Q: What does r2SCAN give for Co1 Ge2 Pd3 Si2 [No. 6] (under an applied pressure of 3 GPa)?
A: The DOS within ~0.2 eV of E_F is 0.275 states/eV per atom.